triclinic CaMo₂O₅(SeO₃)₂ (P-1)
functional: r²SCAN+rVV10
effective hole mass along a direction tilted 19° from the normal to the a–b plane: 2.1 m_0
hole effective mass mh* at 20° from [010]: 2.8 m_0
hole effective mass at 8° from the a* axis: 7.7 m_0

A-type Pm₂O₃
functional: r²SCAN
effective mass of holes in the a–b plane: 2.4 m_0
hole eff. mass (c direction): 1.1 m_0